According to r2SCAN with HSE06 band edges, interstitial Ni in rutile MgF2 in P42/mnm, No. 136 (remark: a lower state may be missing; an unsure finite-size correction) has a zero-phonon line (ZPL) for hole capture at q = +1 of 5.03 eV, a Franck-Condon shift dFC for capture of a hole by a center of charge +1 of 2.26 eV, an avg. phonon energy (h⁺ capture at q = +1) of 48 meV, a lower-bound estimate of the Huang–Rhys parameter S for hole trapping in charge state +1 of 47.0, a classical NMP hole-capture barrier (initial charge state +1) of 0.85 eV and an emission FWHM at 300 K for hole capture in charge state +1 of 0.91 eV.
According to HSE06 hybrid DFT, a Mn-for-Al substitution in zinc-blende AlP in F-43m, No. 216 (remark: this method missed its lab check on levels) has a zero-phonon line (ZPL) for electron capture at q = 0 of 1.61 eV, a relaxation energy for electron capture in charge state 0 of 0.20 eV, an average phonon energy for electron capture in charge state 0 of 45 meV, a Huang–Rhys factor S (lower bound, electron capture, q = 0) of 4.4, a classical nonradiative multiphonon (NMP) barrier for electron capture in charge state 0 of 2.47 eV and an Eem (radiative e⁻ capture, initial charge 0) of 1.41 eV.
According to r2SCAN+rVV10 with HSE06 band edges, interstitial Si in Bi3SbTe6 in R-3m, No. 166 (an ordered alloy) (remark: a lower state may be missing; this method missed its lab check on levels) has a zero-phonon line (ZPL) for hole capture at q = +3 of 0.45 eV, a Franck-Condon shift dFC for capture of a hole by a center of charge +3 of 0.18 eV, an avg. phonon energy (h⁺ capture at q = +3) of 15 meV, a lower-bound estimate of the Huang–Rhys parameter S for hole trapping in charge state +3 of 12.1, a classical NMP hole-capture barrier (initial charge state +3) of 0.10 eV and an emission FWHM at 300 K for hole capture in charge state +3 of 0.23 eV.
According to HSE06 hybrid DFT, a B-for-Mo substitution in alpha-MoO3 in Pnma, No. 62 has a zero-phonon line (ZPL) for hole capture at q = 0 of 2.28 eV.
At the r2SCAN with HSE06 band edges level, a vanadium-for-Ti substitution in rhombohedral BaTiO3 (remark: this method missed its lab check on levels) shows a zero-phonon line (ZPL) for hole capture at q = 0 of 2.52 eV, a Franck-Condon shift dFC for capture of a hole by a center of charge 0 of 1.07 eV, an avg. phonon energy (h⁺ capture at q = 0) of 66 meV, a lower-bound estimate of the Huang–Rhys parameter S for hole trapping in charge state 0 of 16.1, a classical NMP hole-capture barrier (initial charge state 0) of 0.50 eV and an emission FWHM at 300 K for hole capture in charge state 0 of 0.68 eV.
According to r2SCAN with HSE06 band edges, Pd on Ga's site in GaAl7N8 in Cm (an ordered alloy) has a zero-phonon line (ZPL) for hole capture at q = -1 of 2.76 eV, a Franck-Condon shift dFC for capture of a hole by a center of charge -1 of 0.51 eV, an avg. phonon energy (h⁺ capture at q = -1) of 75 meV, a lower-bound estimate of the Huang–Rhys parameter S for hole trapping in charge state -1 of 6.8, a classical NMP hole-capture barrier (initial charge state -1) of 2.47 eV and an emission FWHM at 300 K for hole capture in charge state -1 of 0.49 eV.
According to HSE06 hybrid DFT, interstitial C in luzonite Ga3AlAs4 in P-43m, No. 215 (an ordered alloy) (remark: a lower state may be missing; this method missed its lab check on levels) has a zero-phonon line (ZPL) for hole capture at q = -1 of 1.04 eV, a Franck-Condon shift dFC for capture of a hole by a center of charge -1 of 0.36 eV, an avg. phonon energy (h⁺ capture at q = -1) of 38 meV, a lower-bound estimate of the Huang–Rhys parameter S for hole trapping in charge state -1 of 9.6, a classical NMP hole-capture barrier (initial charge state -1) of 0.31 eV and a peak photon energy emitted if hole capture by the -1 charge state is radiative of 0.67 eV.
At the HSE06 hybrid DFT level, Cr on Ga's site in GaAl3P4 in P-43m (an ordered alloy) (remark: this method missed its lab check on levels) shows a zero-phonon line (ZPL) for hole capture at q = -1 of 1.25 eV, a Franck-Condon shift dFC for capture of a hole by a center of charge -1 of 0.22 eV, an avg. phonon energy (h⁺ capture at q = -1) of 40 meV, a lower-bound estimate of the Huang–Rhys parameter S for hole trapping in charge state -1 of 5.5, a classical NMP hole-capture barrier (initial charge state -1) of 1.22 eV and a peak photon energy emitted if hole capture by the -1 charge state is radiative of 1.03 eV.